r2SCAN, harmonic gives hexagonal BaLiAs (P-6m2, no. 187) a ratio of the lowest phonon gap's upper edge to its lower (1 if there is no gap) by r2SCAN of 2.02, a top of the phonon spectrum by r2SCAN of 375 cm⁻¹ and a lowest optical phonon at Γ (negative if imaginary) by r2SCAN of 83 cm⁻¹.